| compound | symmetry | system | functional | remark | result |
|---|---|---|---|---|---|
| orthorhombic Co4 Fe1 Ga3 | Pmmm, No. 47 | - | DFT (r2SCAN) | doubtful | calculated E<sub>gap</sub> 0.00 eV |
| orthorhombic Co2 V1 Y2 | Immm, No. 71 | in the unit cell of Y<sub>2</sub>TaCo<sub>2</sub> | BEEF-vdW | - | average DOS within approximately ±0.2 eV of the Fermi level 1.256 states/eV per atom |